Calculations on a NbB$_{2}$/GaAs(001) stack with r2SCAN with HSE06 band edges (remark: this method failed a lab check: a barrier's change between two contacts on one III–V crystal; this method failed a lab check: a barrier's change between two nitrides or other such compounds on Si or Ge) yield a Schottky barrier to the conduction band of 0.516 eV and a Schottky barrier to the valence band of 0.710 eV.
Calculations on the C11b TaNi$_{2}$(001)/cubic C(100) interface, coincidence cell 2 with r2SCAN+rVV10 with HSE06 band edges (remark: this method failed a lab check: a barrier's change between two metals on one substrate) yield a Schottky barrier to the conduction band of 4.53 eV and a Schottky barrier to the valence band of 0.777 eV.
With r2SCAN+rVV10 with HSE06 band edges, we obtain for the hexagonal MoP(10-11)/monoclinic Ga$_{2}$O$_{3}$(100) interface (remark: this method failed a lab check: a barrier's change between two metals on one substrate) a Schottky barrier to the conduction band of 0.370 eV and a Schottky barrier to the valence band of 3.80 eV.
With r2SCAN+rVV10 with HSE06 band edges, we obtain for Fm-3m Rh(111) on R3m InSe(0001) (remark: this method failed a lab check: a barrier's change between two metals on one substrate) a Schottky barrier to the conduction band of 0.0892 eV and a Schottky barrier to the valence band of 1.03 eV.
With r2SCAN+rVV10 with HSE06 band edges, we obtain for P4/mmm CoPt(100) on P63/mmc BN(0001) (remark: this method failed a lab check: a barrier's change between two metals on one substrate) a Schottky barrier to the conduction band of 2.14 eV and a Schottky barrier to the valence band of 3.38 eV.
With r2SCAN+rVV10 with HSE06 band edges, we obtain for the hexagonal Zr(0001)/α-Li$_{2}$O(111) interface (remark: this method failed a lab check: a barrier's change between two metals on one substrate) a Schottky barrier to the conduction band of 2.35 eV and a Schottky barrier to the valence band of 4.32 eV.
With r2SCAN with HSE06 band edges, we obtain for an Er$_{5}$Si$_{3}$/Si(111) stack (remark: 4f levels left out) a Schottky barrier to the conduction band of 0.303 eV and a Schottky barrier to the valence band of 0.816 eV.
With r2SCAN+rVV10 with HSE06 band edges, we obtain for the Mo(110)–Sc$_{2}$O$_{3}$(110) interface a Schottky barrier to the conduction band of 1.45 eV.
Calculations on the hexagonal YB$_{2}$(10-11)/orthorhombic As$_{2}$SO$_{6}$(001) interface with r2SCAN+rVV10 with HSE06 band edges (remark: this method failed a lab check: a barrier's change between two metals on one substrate) yield a Schottky barrier to the conduction band of 3.01 eV and a Schottky barrier to the valence band of 2.70 eV.
Calculations on the marcasite-type NiSb$_{2}$(010)/4H SiC(11-20) interface with r2SCAN+rVV10 with HSE06 band edges (remark: this method failed a lab check: a barrier's change between two metals on one substrate) yield a Schottky barrier to the conduction band of 1.67 eV and a Schottky barrier to the valence band of 1.47 eV.
With r2SCAN+rVV10 with HSE06 band edges, we obtain for P-6m2 MoC(10-11) on P6/mmm Li3N(10-10) (remark: this method failed a lab check: a barrier's change between two metals on one substrate) a Schottky barrier to the conduction band of -0.268 eV and a Schottky barrier to the valence band of 2.27 eV.
With r2SCAN+rVV10 with HSE06 band edges, we obtain for the Rh(001)–rutile-type TiO$_{2}$(101) interface a Schottky barrier to the conduction band of 1.02 eV. In the lab, Rh on TiO2 (rutile) shows a Schottky barrier for electrons of 0 eV (n-type, in hydrogen atmosphere).
Calculations on P63/mmc Cr2AlC(0001) on P63/mmc LaSeF(0001) with r2SCAN+rVV10 with HSE06 band edges (remark: this method failed a lab check: a barrier's change between two metals on one substrate) yield a Schottky barrier to the conduction band of 0.107 eV and a Schottky barrier to the valence band of 2.34 eV.
Calculations on the Ti(0001)–LaScO$_{3}$(100) interface with r2SCAN+rVV10 with HSE06 band edges yield a Schottky barrier to the conduction band of 1.15 eV.
Calculations on Im-3m Nb(100) on P63mc GaN(10-10) with r2SCAN+rVV10 with HSE06 band edges (remark: this method failed a lab check: a barrier's change between two metals on one substrate) yield a Schottky barrier to the conduction band of 0.630 eV and a Schottky barrier to the valence band of 2.57 eV. In the lab, Nb on GaN shows a Schottky barrier for electrons of 0.63 eV (n-type, ideality factor 1.5).
With r2SCAN with HSE06 band edges, we obtain for a NiSi/GaAs(001) stack (remark: this method failed a lab check: a barrier's change between two contacts on one III–V crystal; this method failed a lab check: a barrier's change between two nitrides or other such compounds on Si or Ge) a Schottky barrier to the conduction band of 0.519 eV and a Schottky barrier to the valence band of 0.706 eV.
With r2SCAN+rVV10 with HSE06 band edges, we obtain for the hexagonal Be(10-10)/rhombohedral NaN$_{3}$(01-12) interface (remark: this method failed a lab check: a barrier's change between two metals on one substrate) a Schottky barrier to the conduction band of 1.88 eV and a Schottky barrier to the valence band of 3.36 eV.
Calculations on the orthorhombic TiSi(001)/orthorhombic Al$_{2}$TiO$_{5}$(011) interface with r2SCAN+rVV10 with HSE06 band edges (remark: this method failed a lab check: a barrier's change between two metals on one substrate) yield a Schottky barrier to the conduction band of 0.762 eV and a Schottky barrier to the valence band of 3.96 eV.
Calculations on the face-centered cubic Al(100)/zircon-type HfSiO$_{4}$(110) interface with r2SCAN+rVV10 with HSE06 band edges (remark: this method failed a lab check: a barrier's change between two metals on one substrate) yield a Schottky barrier to the conduction band of 1.80 eV and a Schottky barrier to the valence band of 5.49 eV.
With r2SCAN with HSE06 band edges, we obtain for a NiSi/BeTe(110) stack (remark: this method failed a lab check: a barrier's change between two contacts on one III–V crystal; this method failed a lab check: a barrier's change between two nitrides or other such compounds on Si or Ge) a Schottky barrier to the conduction band of 1.87 eV and a Schottky barrier to the valence band of 0.543 eV.
With r2SCAN+rVV10 with HSE06 band edges, we obtain for the cubic Laves phase NdMg$_{2}$(110)/cubic HfPdSn(110) interface (remark: this method failed a lab check: a barrier's change between two metals on one substrate; 4f levels left out) a Schottky barrier to the conduction band of 0.185 eV and a Schottky barrier to the valence band of 0.396 eV.
With r2SCAN+rVV10 with HSE06 band edges, we obtain for Fe(110) on Na2O(110) (antifluorite structure) a Schottky barrier to the conduction band of 0.568 eV.
With r2SCAN+rVV10 with HSE06 band edges, we obtain for the tetragonal YSi$_{2}$(001)/cubic ZnS(110) interface (remark: this method failed a lab check: a barrier's change between two metals on one substrate) a Schottky barrier to the conduction band of 1.61 eV and a Schottky barrier to the valence band of 1.79 eV.
With r2SCAN+rVV10 with HSE06 band edges, we obtain for the face-centered cubic Pt(100)/trigonal Ag$_{2}$BaS$_{2}$(10-11) interface, coincidence cell 2 (remark: this method failed a lab check: a barrier's change between two metals on one substrate) a Schottky barrier to the conduction band of 0.402 eV and a Schottky barrier to the valence band of 1.58 eV.